DFT (PBE) run on tetragonal ScVSi2S2 in No. 99, Si(V)[0] center, 24-atom supercell finished: near-Fermi-level density of states (DOS, window half-width ≈ 0.4 eV) = 0.318 states/eV per atom
DFT (PBE) run on Hf2CO in R-3m, neutral O interstitial, 28-atom cell finished: near-Fermi-level density of states (DOS, window half-width ≈ 0.4 eV) = 0.217 states/eV per atom